Computed values

Na6S2Se [I4/mmm]; PBEsol; K_0 28 GPa
S3SeSn4Te4 [P3m1]; r2SCAN+rVV10; K_0 31 GPa
Pd2Pt3 [P-3m1]; PBEsol; K_0 255 GPa
Ge2NbTiY2 [P-4m2]; PET-OMat-S (machine-learned potential); K_0 86 GPa
AlCa3FO4 [I4/mcm]; PBEsol; K_0 111 GPa
Ge3Si3Sn2 [Pm]; PET-OMAD-S (machine-learned potential); K_0 63 GPa
NbNi5 [F-43m]; HSE06; K_0 230 GPa
Ag2PbS2Te [Imm2]; PBEsol; K_0 52 GPa
HfN6TiZr4 [P4mm]; PET-OMat-S (machine-learned potential); K_0 242 GPa
CuMgRuSn [F-43m]; BEEF-vdW; K_0 113 GPa
GeN4SiSr2 [I-4]; PBEsol; K_0 127 GPa
Sr2CuO2I [R-3m]; PET-OMAD-S (machine-learned potential); K_0 46 GPa